DFT results

We ran r2SCAN on Hf incorporated on the Pd sublattice (next to 9 Pd and 5 Ti) in Ti₃Pd₅ in P4/mmm (1-in-20 replacement) and found that its density of states within about 0.4 eV of the Fermi level is 0.839 states/eV per atom.
When a neutral Br vacancy (next to 1 Hg) in Cs₂PtHgBr₆ in I4/mmm (relative to the pure elements, supercell of 30 atoms) is calculated with r2SCAN, the formation energy is 1.98 eV.
We ran PBEsol on a neutral Cu-on-S antisite (4-fold site) in Mn3CuSn2S8 in R3m (28-atom cell) and found that its density of states within about 0.4 eV of the Fermi level is 0.586 states/eV per atom, its spin polarisation near the Fermi level is -26.85 %, its net spin moment of the cell is 8.788 μB and its largest spin moment on one atom is 1.896 μB.
We ran r2SCAN on Ir incorporated on the Co sublattice in Sc₄RhCo₂Zn in R3̄m (dopant: Ir, 25%) and found that its density of states within about 0.4 eV of the Fermi level is 0.534 states/eV per atom, its spin polarisation near the Fermi level is 0.68 %, its net spin moment of the cell is 1.502 μB and its largest spin moment on one atom is 1.423 μB.
When CrPt₂Al in P4/mmm is calculated with MACE-MPA-0 (machine-learned potential), the elastic constant C44 is 97.21 GPa and the Poisson's ratio (Hill average) is 0.330.
We ran HSE06 on Ba₂SrPb₂Nb₄O₁₅ in P3m1 (remark: doubtful: the cell and its end members may not have kept one structure) and found that its energy of mixing from Ba3Pb2Nb4O15 and Sr3Pb2Nb4O15 in the P3m1 structure is -1.772 meV/atom.
When a neutral Sr vacancy in Sr₂Au₃ZnGa₄ in P4̄m2 (relative to the pure elements, supercell of 40 atoms) is calculated with r2SCAN, the formation energy is 3.55 eV.
When a neutral Hf vacancy in HfNb2VC4 in I4/mmm (32-atom cell, from the pure elements) is calculated with PET-MAD-S 1.6 (machine-learned potential), the formation energy is 6.17 eV.
We ran HSE06 on As incorporated on the Ge sublattice (next to 1 Ge, 1 Si and 2 Sn) in ordered Sn₀.₃Ge₀.₃Si₀.₄ in Cm (1-in-9 replacement) (remark: doubtful: it includes the strain energy of another functional's geometry) and found that its substitution energy is 0.56 eV.
We ran optB88-vdW on C incorporated on the B sublattice (next to 4 As) in B₄PAs₂Sb in R3m (1-in-16 replacement) (remark: doubtful: it includes the strain energy of another functional's geometry) and found that its substitution energy is 2.80 eV.
We ran HSE06 on the (001) surface of Na₃NbSe₄ in I4̄3m (d_slab = 18.4 Å) and found that its surface energy is 0.18 J/m2.
When the (112̄0) surface of Ni₃InBi in P6̄m2 (d_slab = 4.3 Å) is calculated with PBEsol, the work function is 4.14 eV.
We ran HSE12 on the (010) surface of M-TbTaO₄ (d_slab = 5.5 Å) and found that its magnetic moment is 1.00 μB/atom.
We ran PBEsol on the (112̄0) surface of MgZnGa in P6̄m2 (d_slab = 13.0 Å) and found that its calculated band gap is 0.00 eV.
When a neutral Ga vacancy in BaPd₃Ga₂ in P6/mmm (relative to the pure elements, supercell of 36 atoms) is calculated with optPBE-vdW (remark: doubtful: it includes the strain energy of another functional's geometry), the formation energy is 1.36 eV.
When the (112̄0) surface of HfTi₂MoN₄ in P3̄m1 (d_slab = 7.3 Å) is calculated with r2SCAN+SOC, the work function is 3.48 eV.
We ran PBEsol on tetragonal MoO₂ and found that its calculated band gap is 0.00 eV.
We ran PBEsol on CdMg2S2Se in Cm and found that its elastic Debye temperature is 251.8 K.
We ran HSE06 on SrSeO4 in I41/a and found that its calculated band gap is 5.89 eV.
When LiSrBi in P4/nmm is calculated with HSE06, the calculated smallest direct gap is 1.166 eV.
When Al substituting for B in Ga5BAs6 in P1 (1 in 4) is calculated with r2SCAN0, the calculated widest gap near the Fermi level is 2.190 eV and the calculated gap between filled and empty levels is 2.190 eV.
When Sn incorporated on the Sb sublattice (site 1 of 2) in Ca₈Sb₅Te in I4̄ (1-in-10 replacement) is calculated with PET-OMat-S (machine-learned potential), the substitution energy is 1.29 eV.
We ran DD-r2SCANH on Te substituting for Zn in chalcopyrite ZnSnP2 in I-42d (25% Te) and found that its calculated widest gap near the Fermi level is 0.856 eV and its calculated gap between filled and empty levels is 0.856 eV. As measured, undoped ZnSnP2 (chalcopyrite, I-42d) has a band gap of 1.45 eV.
We ran MACE-MPA-0+D3(BJ) (machine-learned potential) on ordered Mg₀.₅Cd₀.₅Te₀.₅S₀.₅ in Cm and found that its formation energy is -0.79 eV/atom.